Q: What does rev-vdW-DF2 give for CrB-type ZrAl?
A: The enthalpy of formation is -0.47 eV per atom.
Measurements on it find a formation enthalpy of -85 kJ/mol.

Q: What does optB88-vdW//rev-vdW-DF2 give for TaCl4 (C2/m, #12) (remark: not checked against measurements)?
A: The enthalpy of formation is -1.57 eV per atom.
In experiments on TaCl4 (C2/m), the formation enthalpy is -705 kJ/mol (monoclinic, 298 K).

Q: What does r2SCAN+rVV10//rev-vdW-DF2 give for γ′-Ni3Al?
A: The enthalpy of formation is -0.42 eV per atom.
As measured, Ni3Al (Pm-3m) has a formation enthalpy of -153 kJ/mol (298 K, Knudsen effusion mass spectrometry).

Task: estimate the rev-vdW-DF2 result for cubic Hf3N4 (remark: not checked against measurements).
Answer: enthalpy of formation -1.72 eV per atom

Q: What does r²SCAN give for TaN (P-6m2, #187)?
A: The enthalpy of formation is -1.31 eV per atom.
Experiment gives TaN (phase not stated) a formation enthalpy of -252 kJ/mol, or -1.31 eV/atom (298 K).

Q: What does r2SCAN+rVV10//rev-vdW-DF2 give for CrB-type ScSi (remark: counts from a magnetic state of an element, which rev-vdW-DF2 finds nonmagnetic)?
A: The enthalpy of formation is -0.90 eV per atom.

Task: estimate the rev-vdW-DF2 result for D022 Al3Ta (I4/mmm).
Answer: enthalpy of formation -0.32 eV per atom
As measured, it has a formation enthalpy of -26.1 kcal/mol (298 K).

Task: estimate the r2SCAN+rVV10//rev-vdW-DF2 result for Nb7P4 (C2/m, #12) (remark: not checked against measurements).
Answer: enthalpy of formation (from solid Nb and black phosphorus) -0.99 eV per atom